Computed values

We ran ωB97M-V//r2SCAN+rVV10 on the reaction MgCl2* + TMEDA(g) → MgCl2(TMEDA)* (TMEDA = tetramethylethylenediamine) at a top Mg atom (originally bonded to 5 O) on clean MgO(100) (periodic surface cell, 1.41 nm² in area) (remark: not checked against measurements; a state may be metastable) and found that its reaction energy ΔE for taking up the ligand is -1.18 eV.
We ran RPBE//r2SCAN+rVV10 on the reaction Hf* + en(g) → Hf(en)* (en = ethylenediamine) at a top Hf atom (originally bonded to 4 O and 3 Cl) on Cl-terminated m-HfO2(-111) (9.2 Cl nm⁻²) (periodic surface cell, 1.31 nm² in area) (remark: not checked against measurements; includes the strain of a crowded layer; may include a rearrangement of the surface) and found that its reaction energy ΔE for taking up the ligand is -3.06 eV.
When the reaction Sr(acac)* + F* + Hacac(g) → Sr(acac)2* + HF(g) at a top Sr atom (originally bonded to 7 F) on SrF2(111) (1.29 nm² cell) is calculated with rev-vdW-DF2//r2SCAN+rVV10 (remark: not checked against measurements; crowded by its periodic images), the reaction energy ΔE for taking up the ligand is 0.38 eV.
We ran r2SCAN+rVV10 on the reaction Al* + F* + CF3COOH(g) → Al(CF3COO)* + HF(g) at a top Al atom (originally bonded to 3 O and 3 F) on (0001) surface of fluorinated α-Al2O3, 15.3 F atoms/nm² (periodic surface cell, 1.37 nm² in area) (remark: not checked against measurements) and found that its reaction energy ΔE for taking up the ligand is 0.84 eV.
We ran rev-vdW-DF2//r2SCAN+rVV10 on the reaction Cu* + DME(g) → Cu(DME)* (DME = 1,2-dimethoxyethane) at a top Cu atom (originally bonded to 4 Cl) on (001) surface of CuCl2 (periodic surface cell, 1.67 nm² in area) (remark: not checked against measurements; a lower magnetic state may exist; a state may be metastable; its electronic state is in doubt) and found that its reaction energy ΔE for taking up the ligand is 0.18 eV.
When the reaction Ga(CH3COO)2* + F* + CH3COOH(g) → Ga(CH3COO)3* + HF(g) at a top Ga atom (originally bonded to 3 F and 2 O) on fluorinated β-Ga2O3(010) with 11.6 F/nm² (periodic surface cell, 1.37 nm² in area) is calculated with r2SCAN+rVV10 (remark: not checked against measurements; a state may be metastable; the surface is metastable, as it has a lower form), the reaction energy ΔE for taking up the ligand is 0.26 eV.
We ran RPBE//r2SCAN+rVV10 on the reaction HfCl2* + F* + SiCl4(g) → HfCl3* + SiFCl3(g) at a top Hf atom (originally bonded to 6 F) on (100) surface of HfF4 (periodic surface cell, 1.52 nm² in area) (remark: not checked against measurements; a state may be metastable) and found that its reaction energy ΔE for taking up the ligand is 0.34 eV.
We ran RPBE//r2SCAN+rVV10 on the reaction Al* + F* + CH4(g) → Al(CH3)* + HF(g) at a top Al atom (originally bonded to 4 F and 2 O) on glassy AlOF (surface: rebuilt, cell area: 1.39 nm²) (remark: not checked against measurements; one site of one small amorphous model) and found that its reaction energy ΔE for taking up the ligand is 2.29 eV.
When the reaction Zr(CH3)2* + F* + Al(CH3)3(g) → Zr(CH3)3* + AlF(CH3)2(g) at a top Zr atom (originally bonded to 6 F) on glassy ZrF4 (periodic surface cell, 1.39 nm² in area) is calculated with HSE06-D3(BJ)//r2SCAN+rVV10 (remark: not checked against measurements; one site of one small amorphous model), the reaction energy ΔE for taking up the ligand is 0.79 eV.
We ran rev-vdW-DF2//r2SCAN+rVV10 on the reaction Al(CH3)* + F* + CH4(g) → Al(CH3)2* + HF(g) at the added Al atom (originally bonded to 5 F) on (01-12) face of α-AlF3 after addition of one AlF3 formula unit (periodic surface cell, 1.92 nm² in area) (remark: not checked against measurements) and found that its reaction energy ΔE for taking up the ligand is 2.21 eV.
We ran ωB97M-V//r2SCAN+rVV10 on the reaction InCl2* + F* + HCl(g) → InCl3* + HF(g) at a top In atom (originally bonded to 6 F) on (01-12) surface of InF3 (periodic surface cell, 1.17 nm² in area) (remark: not checked against measurements; a state may be metastable) and found that its reaction energy ΔE for taking up the ligand is 0.05 eV.
We ran RPBE//r2SCAN+rVV10 on the reaction InCl3* + PMe3(g) → InCl3(PMe3)* at a top In atom (originally bonded to 5 O) on In2O3 (bixbyite), (111) surface, no adsorbates (periodic surface cell, 1.78 nm² in area) (remark: not checked against measurements; a state may be metastable; the last uptake includes an O atom's return to its site) and found that its reaction energy ΔE for taking up the ligand is -0.84 eV.